InGaZnO4 in P2/m, P on O's site, Ga and Zn ordered in rows, charge 0, spin 1/2, on the O site with 2 Ga and 2 Zn at a mean 2.03 Å, about Cs symmetry, nucleus: O with 1 Ga at 1.90 Å and 3 In at 2.18 to 2.24 Å, 3.09 Å from the atom with the most spin, mean of 2 alike | HSE06 (remark: this charge is never the stable one) | isotropic ¹⁷O hyperfine coupling a -12.2 MHz | axial ¹⁷O hyperfine coupling b (A∥ = a + 2b) -3.57 MHz | quadrupole coupling eQVzz/h of ¹⁷O -1.67 MHz | field-gradient asymmetry η 0.35 | net spin on the atom (in its Voronoi cell) 0.023 electrons | net s spin on the atom (in its PAW sphere) 0.002 electrons